PET-OMat-S+D3(BJ) (machine-learned potential) run on tetragonal AlGa₄As₅ in I4̄ (remark: without LO-TO splitting) finished: highest zone-center phonon = 350 cm-1
GGA-PBEsol run on tetragonal GeY₂S₄ in I4̄m2 finished: volume = 22.8 Å³/atom
GGA-PBEsol run on tetragonal BaN₂ in I4/mmm (remark: without LO-TO splitting) finished: highest zone-center phonon = 1577 cm-1
mBJ run on polar orthorhombic ZrO₂, +1% isotropic strain within the (100) plane finished: hole mass (harmonic mean over directions) = 2.086 m_e
PET-OMAD-S (machine-learned potential) run on cubic LiPtCd₂ in Fm3̄m finished: volume = 16.7 Å³/atom
GGA-PBEsol run on hexagonal AlLi in P6̄m2, same cell size and shape as AlZn finished: density of states within about 0.2 eV of the Fermi level = 0.268 states/eV per atom, mean Fermi velocity = 9.304 10⁵ m/s
MACE-MPA-0+D3(BJ) (machine-learned potential) run on orthorhombic PbMgBr₂I₂ in Pmm2 (remark: doubtful: it relaxed to a cell whose proportions differ from the given one's by over 8%; without LO-TO splitting) finished: highest zone-center phonon = 266 cm-1
GGA-PBE run on rhombohedral Na₂PtO₆ in R3̄ (remark: doubtful) finished: hole mass (harmonic mean over directions) = 2.436 m_e
GGA-PBEsol run on MgTiGeO5 in Amm2, +1.5% biaxial strain in the (100) plane finished: volume = 11.3 Å³/atom
DFT-LDA run on SnPbSiO6 in P2 finished: density = 4.350 g/cm³, mean distance to the nearest neighbour = 1.760 Å, lattice constant a = 5.527 Å, lattice constant b = 6.203 Å, lattice constant c = 5.632 Å, β of the conventional cell = 117.2 °
PBE+D3(BJ) run on GaSb finished: formation energy = -0.12 eV/atom [observed: formation enthalpy = -42 kJ/mol (cubic)]
r²SCAN run on monoclinic Zn₂Al₅ in C2/m, +3% isotropic strain within the (001) plane finished: volume = 16.3 Å³/atom
GGA-PBEsol run on orthorhombic ScCrH₂ in Pmmm, uniaxial [001] strain of +2%, laterally clamped finished: lowest optical phonon at the zone centre (negative if imaginary) = 165.1 cm⁻¹
GGA-PBE run on rhombohedral Na₂TaNbO₆ in R3, +0.75% isotropic strain within the (0001) plane (remark: doubtful: the k-points may have missed a band edge, or a crossing of bands) finished: electron effective mass = 2.98 m_e
PW91 run on hexagonal Ni₂Pd in P6̄m2 finished: magnetic moment = 0.54 μB/atom
PET-MAD-S 1.6+D3(BJ) (machine-learned potential) run on monoclinic Sb₄S₃Se₃ in P2₁/m, +1% (001) biaxial strain, out-of-plane dimension fixed finished: energy relative to the unstrained cell = 1.278 meV/atom, mean in-plane stress, positive in tension = 0.756 GPa